DFT results

* CsBr3 [R-3m], S substituting for Br (2-fold site), 1 in 24: HSE (remark: doubtful) theoretical widest DOS gap near the Fermi level E<sub>F</sub> 1.488 eV, theoretical occupied-unoccupied gap 1.488 eV
* Cu<sub>5</sub>Ag [Amm2, no. 38]: GGA-PBEsol (remark: without LO-TO splitting) ω<sub>max</sub>(Γ) 242 cm^-1
* V9Te7Se [P1]: MACE-MPA-0 (machine-learned potential) arithmetic mean of the Voigt and Reuss shear moduli 29.64 GPa, E<sub>Hill</sub> 73.58 GPa, highest phonon frequency at q = 0 for the cell used in the calculation 216.1 cm^-1, Poisson's ratio from the Hill-averaged bulk and shear moduli 0.241, speed of sound (longitudinal, polycrystalline) 3.588 km/s, shear sound speed (polycrystalline) 2.095 km/s
* Al<sub>7</sub>Ga<sub>5</sub> [C2/m, no. 12], neutral point defect Vac<sub>Ga</sub> (next to 10 Al and 2 Ga), 36-atom simulation cell, Al-rich chemical potentials: r2SCAN+D4 (remark: doubtful) formation energy 0.50 eV